First-principles data

[LAK on r2SCAN geometries] underdense amorphous InGaZnO4 of density 4.75 g/cm³, O atom (bonded to 1 Ga and 2 Zn; 3.11 Å from the defect) at an O vacancy holding one H (charge +1; as H on metal; the missing O was bonded to 1 Ga and 3 Zn; nearest metals Ga at 1.7 Å, Zn at 2.0 Å, Zn at 2.3 Å, Zn at 2.6 Å and Ga at 3.8 Å) (remark: such values missed their lab check; a learned potential made the glass): NQCC C_Q for ¹⁷O = 3.44 MHz